Computed values

Q: What does r2SCAN give for monoclinic Zn₂Cd₃S₃Te₂ (C2, no. 5)?
A: The ⟨ε_∞⟩ is 6.567 and the n_avg (long-wavelength limit, mean over directions) is 2.563.

Task: estimate the HISS result for La2PtTe (R-3m).
Answer: stiffness matrix element C13 46.24 GPa, stiffness matrix element C33 112.1 GPa, stiffness matrix element C44 16.18 GPa, Hill-averaged Poisson ratio 0.346, speed of sound (longitudinal, polycrystalline) 3.379 km s⁻¹ and v_t (polycrystal) 1.639 km s⁻¹